bare TiN(100) versus amorphous SiO2 with 4.1 OH per nm², initial uptake of RuO4 after the inhibitor CF3COOH (100 Pa; a layer with a one-molecule gap in each cell wherever it stays), precursor at 10 Pa | transition-state theory on rev-vdW-DF2//r2SCAN+rVV10 (no better than guessing on published processes) (remark: this method missed its lab check on sticking probabilities; first steps on ideal surfaces, not a film's selectivity; one patch of a glass that a learned potential made; the limits are for a further step that takes 1 s or no time; the slab has a lower form; this approach missed its lab check on selectivity; uptake on TiN(100) is rough) | lower limit of lg(r_TiN(100)/r_SiO2) at 150 °C: 12.2 | lower limit of lg(r_TiN(100)/r_SiO2) at 250 °C: 10.7 | lower limit of lg(r_TiN(100)/r_SiO2) at 350 °C: 9.6 | upper limit of log10 of the uptake rate on TiN(100) over that on SiO2 at 150 °C: 24.7 | upper limit of log10 of the uptake rate on TiN(100) over that on SiO2 at 250 °C: 23.1 | upper limit of log10 of the uptake rate on TiN(100) over that on SiO2 at 350 °C: 21.9